Q: What does DFT-r2SCAN give for monoclinic Au2YO4 (space group C2/c, monoclinic)?
A: The electrons per atom (filled shells, Y 4d) is 1.1, the band centre from the valence band top (filled shells, Y 4d) is -4.55 eV, the electrons per atom (filled shells, Au 5d) is 9.0, the band centre from the valence band top (filled shells, Au 5d) is -4.59 eV, the electrons per atom (filled shells, O 2p) is 4.9 and the band centre from the valence band top (filled shells, O 2p) is -4.20 eV.

Task: estimate the r²SCAN+rVV10 result for monoclinic Pd2Br6Cl (space group C2/c, monoclinic).
Answer: calculated least direct gap 0.24 eV

Task: estimate the DFT-r2SCAN result for FePd6Cu (space group P4/mmm).
Answer: mean interband ε2 from 800 to 2500 nm 45

Q: What does r²SCAN+rVV10 give for monoclinic BiTmRb2S4 (space group P2/m, monoclinic)?
A: The electrons per atom (filled shells, Rb 4p) is 6.0, the band centre from the valence band top (filled shells, Rb 4p) is -10.56 eV, the electrons per atom (filled shells, Tm 5d) is 1.8, the electrons per atom (filled shells, Bi 6s) is 2.0, the band centre from the valence band top (filled shells, Bi 6s) is -9.51 eV and the electrons per atom (filled shells, Bi 6p) is 2.1.